Simulation summary

r2SCAN+rVV10 predicts that a surface N atom (bonded to 2 Si, and to Si of the adsorbate; 0.3 Å below the adsorbate-free surface's top heavy atom) beside reacted Si2Cl6 (split into Cl4Si2 (on N and Si) and 2 × Cl (on Si)) on bare β-Si3N4(0001) (coverage 0.67 per nm²) (remark: the surface is metastable, as it has a lower form; other products may be lower) has a shortest N–Si bond length of 1.72 angstrom, a longest N-Si bond distance of 1.75 angstrom and an interatomic distance of the N-Si bond (substrate to adsorbate) of 1.81 angstrom.